{"formula": "MgHg₂ZnTe₄", "sg": "P-4m2", "case": "+0.5% uniaxial strain along [001]", "xc": "CHGNet 0.3.0 (machine-learned potential)", "volume [Å³ per atom]": 34}